r2SCAN+rVV10 predicts that the band of the antisymmetric C-H stretch of CH3 bonded to C (4 modes per cell) at the reacting site before the step O-H* + O-SiH2(NEt2)* → (O)2SiH2* + HNEt2 (earlier: SiH2(NEt2)2 binds at O-H and loses NEt2 as HNEt2) on a-InGaZnO4 (6.9 OH/nm²) (lateral cell size 1.2 nm²) (remark: one small patch, and a learned potential made the glass) has a d_avg of the bonds involved in the stretching mode of 1.093 angstrom and a Cartesian spring constant between the bonded atoms along the internuclear axis of 29.8 eV/Å².